Calculated properties

electron-induced dipolar dissociation of gaseous CHClBrI into I⁻ and CHClBr⁺
functional: CCSD(T)//ωB97X-D3(BJ)
remark: not checked against measurements
Eth (thermochemical, 0 K): 7.11 eV

gas-phase dissociative ionization e⁻ + LaCl2(NHMe) → LaCl2 + NHMe⁺ (rearranged) + 2 e⁻
functional: PBE0-D3(BJ)//ωB97X-D3(BJ)
remark: not checked against measurements
Eth (thermochemical, 0 K): 9.89 eV

dissociative attachment of a free electron to ZrCl2Br (gas phase, products ZrClBr⁻ and Cl)
functional: r2SCAN-D4//ωB97X-D3(BJ)
remark: not checked against measurements; a ground state's spin is unsure
Eth (thermochemical, 0 K): 3.91 eV

gas-phase dissociative ionization e⁻ + SnMe(OMe)2 → Sn(OMe)2⁺ (rearranged) + CH3 + 2 e⁻
functional: ωB97M-V//ωB97X-D3(BJ)
remark: not checked against measurements
Eth (thermochemical, 0 K): 9.13 eV

gas-phase dissociative ionization e⁻ + SiCl2(OEt) → SiCl(OEt) + Cl⁺ + 2 e⁻
functional: PBE0-D3(BJ)//ωB97X-D3(BJ)
remark: not checked against measurements
Eth (thermochemical, 0 K): 15.83 eV

H⁻ production by DEA to gas-phase TaH2F with TaHF as the neutral fragment
functional: ωB97M-V//ωB97X-D3(BJ)
remark: not checked against measurements; a ground state's spin is unsure
Eth (thermochemical, 0 K): 2.59 eV

gas-phase dissociative electron attachment e⁻ + AcOtBu → CH3C(O)OC(CH3)2⁻ + CH3, parent molecule: tert-butyl acetate
functional: B2GP-PLYP-D3(BJ)//ωB97X-D3(BJ)
remark: not checked against measurements
Eth (thermochemical, 0 K): 3.18 eV

the gas-phase dissociative electron attachment e⁻ + TaH2F3 → TaH2F2 + F⁻
functional: PBE0-D3(BJ)//ωB97X-D3(BJ)
remark: not checked against measurements
Eth (thermochemical, 0 K): 2.46 eV